Computed values

Experimentally, Cr (Im-3m) has a density of 7.19 g/cm³ (at STP) and a cohesive energy of 396.6 kJ/mol (298 K). According to r²SCAN+rVV10, Cr (Im-3m) (no spin) has a mass density of 7.68 g cm⁻³, an E_coh per atom of 3.51 eV/atom and a Fermi-level density of states of 0.58 per eV per atom.
According to r²SCAN+rVV10, Sn3SbAs (#160) has a mass density of 6.76 g cm⁻³, an energy relative to competing phases of 31 meV atom⁻¹, an E_coh per atom of 3.27 eV/atom and a Fermi-level density of states of 0.31 per eV per atom.
In the lab, CdSnO3 (perovskite type, Pnma) shows a density of 7.615 g/cm³ (X-ray cell volume). According to r2SCAN, ilmenite CdSnO3 (R-3) has a mass density of 7.13 g cm⁻³, an energy relative to competing phases of 1 meV atom⁻¹ and an E_coh per atom of 4.21 eV/atom.
Experimentally, Be3P2 (cubic, Ia-3) has a density of 2.24 g/cm³ (298 K). At the SCAN level, Be3P2 (#113) shows a mass density of 2.33 g cm⁻³.
According to r2SCAN, AgRu2Ge (#1) has a mass density of 10.64 g cm⁻³, an energy relative to competing phases of 75 meV atom⁻¹, an E_coh per atom of 4.90 eV/atom and a Fermi-level density of states of 0.49 per eV per atom.
According to r²SCAN+U+rVV10, Ir2CuO6 (#12) has a mass density of 9.28 g cm⁻³ and an energy relative to competing phases of 124 meV atom⁻¹.
At the r²SCAN+rVV10 level, Sn5Ga4O16 (#12) (spin-restricted) shows a mass density of 6.45 g cm⁻³ and an E_coh per atom of 4.98 eV/atom.
At the r2SCAN level, HfCu4O4 (#2) shows a mass density of 7.48 g cm⁻³, an energy relative to competing phases of 96 meV atom⁻¹ and an E_coh per atom of 5.21 eV/atom.
According to r²SCAN+rVV10, Rb6S5F2 (#1) has a mass density of 3.22 g cm⁻³ and an E_coh per atom of 3.29 eV/atom.
At the r²SCAN+U level, Cu2Ni3O5 (C2/m) shows a mass density of 6.77 g cm⁻³ and an energy relative to competing phases of 54 meV atom⁻¹.
According to r2SCAN, SnVNbTi (#129) has a mass density of 7.43 g cm⁻³, an energy relative to competing phases of 47 meV atom⁻¹, an E_coh per atom of 5.02 eV/atom and a Fermi-level density of states of 0.06 per eV per atom.
At the r2SCAN level, Na3K2B3 (#191) shows a mass density of 1.22 g cm⁻³, an energy relative to competing phases of 182 meV atom⁻¹, an E_coh per atom of 2.81 eV/atom and a Fermi-level density of states of 0.32 per eV per atom.
Experimentally, Fe2NiO4 (spinel, Fd-3m) has a density of 5.38 g/cm³ (298 K). At the r²SCAN+U level, Fe2NiO4 (#12) shows a mass density of 5.36 g cm⁻³ and an energy relative to competing phases of 34 meV atom⁻¹.
At the r2SCAN level, NbLa2Ba2As5 (#62) shows a mass density of 5.44 g cm⁻³, an energy relative to competing phases of 45 meV atom⁻¹ and an E_coh per atom of 4.64 eV/atom.
According to r²SCAN+rVV10, Ni2TeS2 (#143) has a mass density of 5.92 g cm⁻³, an energy relative to competing phases of 65 meV atom⁻¹, an E_coh per atom of 4.06 eV/atom and a Fermi-level density of states of 0.48 per eV per atom.
According to r2SCAN, Ta2CaO6 (#26) has a mass density of 7.12 g cm⁻³, an energy relative to competing phases of 28 meV atom⁻¹ and an E_coh per atom of 7.16 eV/atom.
According to r2SCAN, RhInSrO4 (#62) has a mass density of 7.07 g cm⁻³, an energy relative to competing phases of 30 meV atom⁻¹ and an E_coh per atom of 4.89 eV/atom.
According to r2SCAN, LiMn4C3 (P4/mmm) has a mass density of 4.94 g cm⁻³, an energy relative to competing phases of 289 meV atom⁻¹, an E_coh per atom of 4.46 eV/atom and a Fermi-level density of states of 0.25 per eV per atom.
According to r2SCAN, AlFeB (#63) has a mass density of 5.16 g cm⁻³, an energy relative to competing phases of 99 meV atom⁻¹, an E_coh per atom of 5.00 eV/atom and a Fermi-level density of states of 0.23 per eV per atom.
According to r2SCAN, Fe2PdAg (P4/nmm) has a mass density of 9.62 g cm⁻³, an energy relative to competing phases of 0 meV atom⁻¹ and a Fermi-level density of states of 0.52 per eV per atom.
According to r2SCAN, ZnAl3O5 (R-3m) has a mass density of 4.19 g cm⁻³, an energy relative to competing phases of 99 meV atom⁻¹, an E_coh per atom of 5.80 eV/atom and a Fermi-level density of states of 0.05 per eV per atom.
According to r2SCAN, CuFe2Zr (#160) has a mass density of 7.83 g cm⁻³, an energy relative to competing phases of 126 meV atom⁻¹, an E_coh per atom of 4.77 eV/atom and a Fermi-level density of states of 0.39 per eV per atom.
According to r2SCAN, Sn2NiCo3 (#147) has a mass density of 8.58 g cm⁻³, an energy relative to competing phases of 154 meV atom⁻¹, an E_coh per atom of 4.14 eV/atom and a Fermi-level density of states of 0.65 per eV per atom.
According to r2SCAN, AlScCa3Sb4 (#161) (spin-restricted) has a mass density of 4.26 g cm⁻³ and an E_coh per atom of 3.66 eV/atom.